First-principles data

formula	space group	system	method	remark	result
GaN	-	Sc replacing Ga next to Cd replacing Ga (Sc_Ga–Cd_Ga), charge 0, spin 1/2, about Cs symmetry, nucleus: Ga with 4 N at 1.93 to 1.95 Å, 1.95 Å from the atom with the most spin, mean of 2 alike	HSE06	the isotropic part lacks core polarization	gallium-69 hyperfine parameter along the principal axis of weakest coupling -83.2 MHz; ⁶⁹Ga A-tensor eigenvalue of intermediate magnitude -86.5 MHz; ⁶⁹Ga A-tensor eigenvalue of largest magnitude -86.9 MHz
zinc-blende SiGe	-	Au replacing Si (Au_Si), ordered alloy, q = -1	r²SCAN	the ground state's spin is unsure	Ge Bader charge averaged over 3 atoms located 2.4 Å from the center of the defect -0.13 e; Ge Bader charge (one atom, 2.5 Å from the defect center) -0.08 e; Si Bader charge averaged over 2 atoms located 3.8 Å from the center of the defect 0.34 e; Si Bader charge averaged over 6 atoms located 3.9 Å from the center of the defect 0.34 e; Si Bader charge (one atom, 4.0 Å from the defect center) 0.40 e; Si Bader charge averaged over 3 atoms located 4.1 Å from the center of the defect 0.40 e
Pt(111)/w-Al₀.₆₇Sc₀.₃₃N(0001)/Pt(111) capacitor in short circuit	-	8 cation planes thick, ordered alloy with zigzag chains of the rarer cation, fcc Pt strained to fit the film, abrupt single-domain model, with Ta in place of the metal of the electrode's first plane at its top interface, polarized away from the top interface, planes counted from the interface that the polarization points away from	r2SCAN+rVV10	not checked against measurements; an electrode reconstructed	N(EF) in cation plane 1 0.041 per eV per cation; N(EF) in cation plane 2 0.0052 per eV per cation; N(EF) in cation plane 3 0.00051 per eV per cation; N(EF) in cation plane 4 6.8e-05 per eV per cation; N(EF) in cation plane 5 0.00023 per eV per cation; N(EF) in cation plane 6 0.00056 per eV per cation
baddeleyite-type HfO₂	-	Si replacing Hf next to C replacing O (Si_Hf–C_O), O site, CN = 4 (Hf), d_avg = 2.20 Å, M = 1 μB (q = -1), 0 μB (q = -2)	HSE06	one charge is never the lowest (negative U); the host also self-traps holes; such values missed their lab check	FWHM at 0 K of the luminescence from hole capture by a centre of charge -2 0.52 eV
MoO(OH)I₂(ads) → MoO₂I₂(ads) + H(ads) on the Mo(111) surface	-	-	harmonic transition-state theory on RPBE//rev-vdW-DF2	a bond is so stretched that an adsorbate may be little more than its pieces	log10 of the reverse rate coefficient in s⁻¹ per surface site at 300 °C, for unit coverages of the reacting species -3.6
PtF₆(g) + 3 N₂H₄(g) → Pt(s) + 3 NHNH(g) + 6 HF(g)	-	-	optB88-vdW//rev-vdW-DF2	this method missed its lab check, putting depositions too far uphill	ΔEel for the reaction -4.39 eV; Gibbs free energy change at 200 °C for gaseous reactants and products each at 1 bar -8.21 eV; Gibbs free energy change at 300 °C for gaseous reactants and products each at 1 bar -8.91 eV; Gibbs free energy change at 400 °C for gaseous reactants and products each at 1 bar -9.61 eV
tetragonal rutile SnO₂	-	Sn-site vacancy next to Sb replacing Sn (V_Sn–Sb_Sn), charge -2, spin 1/2, about C1 symmetry, nucleus: Sb with 6 O at 1.88 to 2.07 Å, part of the defect, 5.11 Å from the atom with the most spin	HSE06	not fully relaxed	atomic spin population (Voronoi partitioning) 0.000 electrons
low-cristobalite SiO₂(101) carrying 4.9 single (Q³) SiOH groups per 100 Å²	-	reaction O-SiH2(NHtBu)* + H2O2 → O-SiH(NHtBu)(OH)* + H2O (oxidant's insertion; following O-H* + SiH2(NHtBu)2 → O-SiH2(NHtBu)* + tBuNH2; the grafted Si is bonded to one O of the surface), computational cell spanning 1.63 nm^2	RPBE//r2SCAN+rVV10	not checked against measurements	transition-state energy above the adsorbed reactants 1.18 eV; energy of the transition state with respect to the infinitely separated reactants 0.87 eV; activation barrier for the reverse reaction, starting from the adsorbed products 5.55 eV
bilayer of GaSe-type GaInTe2 (Te-Ga-In-Te from the bottom) on GaSe-type GaInTe2 (Te-In-Ga-Te from the bottom) in AbbA CbbC stacking	-	sites labeled bottom to top, uppercase for anions and lowercase for cations	HSE06 on r2SCAN+rVV10 geometries	not checked against measurements	valence band edge vs. the vacuum level above the top surface (at 0.12 of the way along Γ→K) -5.413 eV; contribution of layer 1 from the bottom to the valence band maximum 50 %; contribution of layer 2 from the bottom to the valence band maximum 50 %; energy of the conduction band bottom at M with the top-side vacuum level set to zero -3.942 eV; share of the CBM partial charge density in layer 1 from the bottom 50 %; share of the CBM partial charge density in layer 2 from the bottom 50 %
m-ZrO₂	-	Nb replacing Zr next to C replacing O (Nb_Zr–C_O), charge 0, spin 1/2, on the O site with 4 Zr at a mean 2.21 Å, about C1 symmetry, nucleus: Nb with 6 O at 1.94 to 2.33 Å and 1 C at 2.01 Å, part of the defect, 2.01 Å from the atom with the most spin	HSE06	transition-metal guests' couplings missed their lab check; this charge is never the stable one	isotropic HFCC of niobium-93 -35.4 MHz; dipolar ⁹³Nb hyperfine coupling T (A∥ = A_iso + 2T) 5.17 MHz
amorphous phase of In-Ga-Zn-O with 1:2:1 cation stoichiometry	-	O atom (bonded to 1 In and 2 Ga; to 2 In and 1 Ga without the defect; 3.23 Å from the defect) at an O vacancy (charge +2; the missing O was bonded to 2 In, 1 Ga and 1 Zn; nearest metals Ga at 2.1 Å, In at 2.3 Å, Zn at 2.6 Å, In at 3.1 Å and Zn at 3.3 Å)	LAK on r2SCAN geometries	such values missed their lab check; a learned potential made the glass	¹⁷O quadrupolar coupling constant C_Q -4.47 MHz
the aqueous cleavage of the Si-O bond of Si(CH3)(OH)2-OSi(OH)3 (a cluster model of a low-k organosilicate) by HF with H3PO4	-	3 further explicit waters, etchant at 1 mol/L, its parts already together, associative path	r2SCAN-D4/SMD//B3LYP-D4	this method missed its lab check	overall free-energy barrier ΔG‡ (25 °C, largest climb from the reactants or any earlier minimum) 53.0 kJ mol⁻¹; log10(k_Eyring/s⁻¹) per bond at 25 °C with 1 mol/L pre-associated etchant 3.5
alpha-Al2O3	R-3c	Ca on Al's site next to Zn on Al's site, in its lowest form at each charge	r²SCAN	the supercell may bias an open shell's anisotropy; not checked against measurements	strain derivative of the defect formation energy, dE_f/dε, for biaxial tension in the (001) plane, q = -1, EF at the VBM -580 meV/%; strain sensitivity of the defect formation energy under [100] uniaxial tensile stress, signed minimum over orientations (q = -1, Fermi level at VBM) -239 meV/%; strain coefficient of the formation energy (tension positive) for uniaxial loading along [100] with free lateral relaxation, most positive over orientations, charge -1, Fermi level at EV -183 meV/%
single C atom on free-standing single-layer 1H-WSe₂ with a monovacancy in the upper Se plane	-	-	transition-state theory on HSE06-D3(BJ) on r2SCAN+rVV10 geometries	not checked against measurements; bonds of the sheet break open; only between two bound sites, not for getting free; rough, by a factor of ten or more; no tunnelling	decadic log of the permeation rate constant (s⁻¹) from the landing site, approach from above, 25 °C -74.6; decadic log of the permeation rate constant (s⁻¹) from the landing site, approach from above, 400 °C -25.7
TiAlN2	I41/amd	Br trapped at a vacancy of N, Br next to 3 Al and 3 Ti and 10 N, including the vacancy's formation, Br taken from HBr with release of H2, removed N referred to the pure element	PBEsol on rescaled r2SCAN geometries	not checked against measurements	heat of solution without zero-point correction 7.80 eV; energy of solution corrected for zero-point vibrations using r2SCAN frequencies 7.82 eV
reaction Hf(MeCp)2(NH3)* → Hf(MeCp)2(NH2)* + H* on Hf/N-terminated HfN(100)	-	-	r2SCAN+rVV10//rev-vdW-DF2	this method puts whole depositions too far uphill	surface reaction energy ΔE, each adsorbate in its own cell -2.21 eV
hydrolytic Si–F scission in Si(OH)₃-F by H₃O⁺ under acidic aqueous conditions	-	no extra explicit H2O, [etchant] = 1 M, associative mechanism	PBE0-D3(BJ)/SMD//B3LYP-D4	this method missed its lab check; the change with temperature is unreliable; with so few waters the barrier may be far off	log10 of the reaction rate per bond in 1/s from the Eyring equation at 80 °C with 1 M etchant -8.4; log10 of the reaction rate per bond in 1/s from the Eyring equation at 160 °C with 1 M etchant -5.6
amorphous Ga-Zn-O with Ga:Zn = 2:1	-	Zn atom (bonded to 3 O; to 4 O without the defect; 2.69 Å from the defect) at an O vacancy (charge 0; the missing O was bonded to 2 Ga and 1 Zn; nearest metals Ga at 1.2 Å, Ga at 1.5 Å, Zn at 2.7 Å, Ga at 3.5 Å and Zn at 3.6 Å)	HSE06 on r2SCAN geometries	such values missed their lab check; a learned potential made the glass; includes a lasting rearrangement of the glass	zinc-67 quadrupolar coupling C_Q 50.2 MHz
Ti(0001) + 3.4 Cl nm⁻² (terrace)	-	etch step *TiCl2 + *Cl → TiCl3(g) (the Ti is an adatom, and takes Cl from the terrace), in-plane supercell area: 1.19 nm2	r2SCAN+rVV10	not checked against measurements; r2SCAN+rVV10's magnetism here may be an artefact	activation energy from an intermediate 0.78 eV; backward barrier from an intermediate 0.58 eV
gaseous W(C2Me2)(CO)5	-	name: (2-butyne)pentacarbonyltungsten	ωB97M-V//ωB97X-D3(BJ)	-	W 5d AO contribution to the ionized MO (vertical ionization) 54 %; C 2p AO contribution to the ionized MO (vertical ionization) 25 %; O 2p AO contribution to the ionized MO (vertical ionization) 17 %; hole-orbital RMS radius (vertical ionisation) 2.0 Å
amorphous InGaZnO4 of low density (4.75 g/cm³)	-	Zn atom (bonded to 3 O; to 5 O without the defect; 2.73 Å from the defect) at an O vacancy holding one H (charge -1; as H on metal; the missing O was bonded to 2 In, 1 Ga and 1 Zn; nearest metals In at 1.7 Å, Ga at 2.0 Å, In at 2.4 Å, Zn at 2.7 Å and Zn at 3.4 Å)	HSE06 on r2SCAN geometries	such values missed their lab check; a learned potential made the glass; it may ionize in a larger cell; metals trap two of the electrons, and in HSE06 such forms are almost never as stable as charge +1; the sign means little, as η is near 1	zinc-67 quadrupolar coupling C_Q -47.1 MHz
CuCl₂ (bulk)	C2/m	etch reaction CuCl2(s) + iPrOH(g) → CuCl(OiPr)(g) + HCl(g)	RPBE//r2SCAN+rVV10	only r2SCAN+rVV10 has a lab check's verdict	energy of the overall reaction per atom removed 1.07 eV
an extra Mo atom in amorphous SrTiO3	-	charge 0, mean over cells' lowest sites	r2SCAN+rVV10 on r2SCAN geometries	not checked against measurements; a learned potential made the glass	insertion energy relative to bulk Mo 2.59 eV; solution energy relative to a free Mo atom -3.40 eV
wz-ZnO(10-10) (bare, then O exchanged for 2 F, 4.5/nm²)	-	recoil ejection of ZnF from the surface, outward-normal kick to the whole ZnF group incl. shared ligands, 1 Zn-O, 4 Zn-F and 1 F-Zn bonds to the surface, Zn 0.88 Å below the highest atom, 1.34 nm² cell, 0 K, one trajectory, 7.219 eV recoil, departing fragment = kicked atoms plus ligands that stayed on them, minus any that broke away	r2SCAN molecular dynamics	may be off, as the trajectory didn't conserve energy well	E⊥ of the departing fragment at 14.16 fs 6.41 eV; E⊥ of the departing fragment at 27.95 fs 5.45 eV; E⊥ of the departing fragment at 42.36 fs 4.53 eV; E⊥ of the departing fragment at 58.47 fs 3.38 eV; E⊥ of the departing fragment at 79.42 fs 2.20 eV; E⊥ of the departing fragment at 100.42 fs 1.82 eV
InMe3 adsorbed on AlN(10-10), with one OH on each top Al and one H on each top N	-	adsorbed without dissociation, 1.08/nm²	HSE06-D3//r2SCAN+rVV10	not checked against measurements; the surface is metastable, as it has a lower form	ΔE_ads (negative means binding) -1.04 eV
the aqueous conversion of [Cu(C10H8N2)(H2O)4]²⁺ (octahedral, doublet, ligand bound by 2 ring N) to [Cu(C10H8N2)(H2O)3]²⁺ (square pyramidal, doublet, ligand bound by 2 ring N)	-	balanced by liquid water; ligand, in any protonation state: 2,2′-bipyridine	r2SCAN-D4/SMD//B3LYP-D4 with no outer waters	not checked against measurements	standard Gibbs energy difference (products − reactants) at 25 °C 4.2 kJ mol⁻¹
β-Si3N4(0001) with 6.0 NH2 and 6.0 NH per nm²	-	band of the antisymmetric C-H stretch of CH3 bonded to N (the lower in wavenumber of 2 such; 4 modes per cell) at the reacting site before the step N-Hf(NH2)(NMe2)2* + NH3 → N-Hf(NH2)2(NMe2)* + HNMe2 (earlier: Hf(NMe2)4 binds at N-H and loses NMe2 as HNMe2, then NH3 replaces the grafted group's NMe2 with NH2, releasing HNMe2), 1.5 nm² cell	PBEsol	such values missed their lab check in r2SCAN+rVV10	intensity-weighted average harmonic wavenumber 2865 cm⁻¹
the reaction Ta(CH3O)5(NH)* → Ta(CH3O)5* + NH* on N-terminated ε-TaN(10-11)	-	-	rev-vdW-DF2	this method missed its lab check; a much lower path may exist	energy barrier for the surface reaction from the adsorbed initial state 1.88 eV
Mg- and W-codoped o-HfO₂ (Pca2₁), Mg at 3.12% and W at 3.12% of the cation sublattice	-	σ = 0, single SQS configuration, Hf₃₀MgWO₆₄	r2SCAN+rVV10	not checked against measurements	one third of the trace of the optical dielectric tensor 4.78
S on O's site near the interface of amorphous HfO2 on monolayer MoS2	-	0.9 Å into the amorphous HfO2 from interface 2, at a site bonded to 3 Hf, Fermi level at the VBM of monolayer MoS2, against orthorhombic S8 and O2 molecules	HSE06+D3(BJ)	one site in one model; includes a wider rearrangement of the stack; not checked against measurements	formation energy for a defect charge of +1 1.35 eV
zinc-blende SiC	-	Fe replacing Si (Fe_Si), 3C, charge +1, S = 1/2, approx. D2d symmetry	DD-PBE0 on HSE06 geometries	the ground state is unsure; may be spin-contaminated	sum of C atomic spin populations -0.40 electrons; sum of Fe atomic spin populations 1.34 electrons; sum of Si atomic spin populations 0.06 electrons
amorphous phase of In-Ga-Zn-O with 2:1:2 cation stoichiometry	-	O atom (bonded to 2 In and 2 Zn at 2.05 to 2.16 Å), quenched sample no. 7, free of defects	r²SCAN	such values missed their lab check; a learned potential made the glass; the sign means little, as η is near 1	¹⁷O quadrupolar coupling constant C_Q -2.37 MHz; quadrupolar asymmetry parameter ηQ 0.96